antipolar orthorhombic Pbca ZrO₂ with a lanthanum cation fraction of 6.25% and a compensating oxygen-vacancy concentration of 1.56% of O sites, in-plane lattice fixed to the polar phase's (001) plane at -2% biaxial strain, most stable orientation of this phase, one Zr₃₀La₂O₆₃ special quasirandom structure | r2SCAN+rVV10 | mean net Bader charge of La 2.14 e | mean net Bader charge of Zr 2.68 e | mean net Bader charge of O -1.34 e